B5N4Sb (space group Imm2); r²SCAN; density of electronic states g(E) within roughly 0.2 eV on either side of the Fermi level: 0.149 states/eV per atom
NaGaHfTe4 (space group Cm); SevenNet-0 (machine-learned potential); incompressibility: 22 GPa
BaSiF6 (barium fluosilicate) (space group R-3), lattice parameters set to SrSiF6 values; PBEsol; electron effective mass: 0.53 m₀
C2As4O4Se3 (space group C2/c); optPBE-vdW; electron effective mass: 1.48 m₀